DFT results

Crystal, Symmetry, Case, Functional, Remark, Result
Zr2Ni4ZnAl (10-10) surface, P-3m1, 3.5 Å slab, DFT (PBEsol), -, work function 3.73 eV
Ca2Ag2BiSb, Pmc2_1, -, PBEsol0, -, alloy formation enthalpy from the Pnma parent compounds CaAgSb and CaAgBi 1.030 meV/atom
FeCoPd2, I4/mmm, "(100) surface, 5.6 Å film", DFT-LDA, -, work function 4.86 eV
Ti3CuPt2, P4/mmm, -, PET-OMAD-S (machine-learned potential), -, atomic volume 14.6 A^3/atom
KLaIn2Cl6, R3, "neutral chlorine vacancy (V_Cl) (site 2 of 2), supercell size: 30 atoms", r2SCAN+rVV10, -, net spin magnetization integrated over the cell 1 μ_B; largest on-site spin moment 0.142 μ_B
Ge6STe5, P1, "phosphorus substitutional on tellurium (P_Te) (site 4 of 5), substituted fraction x = 1/10", PET-MAD-S 1.6 (machine-learned potential), doubtful, substitutional energy 0.59 eV
V2Pd3 (1 1 0) surface, Cmcm, 8.9 Å slab, r2SCAN meta-GGA, -, work function 4.00 eV
ordered Sn0.4Ge0.2Si0.4, P1, "arsenic substitutional on silicon (As_Si) (site 2 of 4), substituted fraction x = 1/12", r2SCAN meta-GGA, -, substitutional energy 0.37 eV
Ni7Ge2Si, I4/mmm, "(100) surface, 7.2 Å film", r2SCAN+rVV10, -, work function 4.69 eV
ordered YOBr0.5I0.5, P4mm, "selenium substitutional on bromine (Se_Br), substituted fraction x = 1/4", evGW@r2SCAN, -, theoretical maximum gap around the Fermi energy 2.917 eV; theoretical energy of the lowest unoccupied state relative to the highest occupied state 2.298 eV
MgY2HfO6, P2_1/c, "phosphorus substitutional on oxygen (P_O) (site 3 of 3), substituted fraction x = 1/24", HSE06 hybrid DFT, -, theoretical maximum gap around the Fermi energy 2.573 eV; theoretical energy of the lowest unoccupied state relative to the highest occupied state 1.810 eV; net spin magnetization integrated over the cell 1 μ_B; largest on-site spin moment 0.471 μ_B
TaMnPt2, I4/mmm, -, HSE06 hybrid DFT, doubtful: it includes the strain energy of another functional's geometry, E_form -0.68 eV per atom
ordered In0.6Ga0.4P0.8Sb0.2, P1, "neutral native gallium interstitial (Ga_i), 40 atoms per supercell, pure elements as reference", HSE06 hybrid DFT, doubtful: it includes the strain energy of another functional's geometry, defect formation enthalpy ΔH_f 3.11 eV
Ti8FeCoRh2, I4/mmm, -, SOGGA11, -, E_form -0.44 eV per atom
Pt4NaNi11, Ama2, widely separated impurity pair, SevenNet-l3i5 (machine-learned potential), -, pair binding energy (negative = bound) 0.005 eV
ordered Mg0.5Zn0.5S0.875Se0.125, Pm, "neutral sulfur vacancy (V_S) (site 6 of 7), 32 atoms per supercell, pure elements as reference", r2SCAN meta-GGA, -, defect formation enthalpy ΔH_f 4.42 eV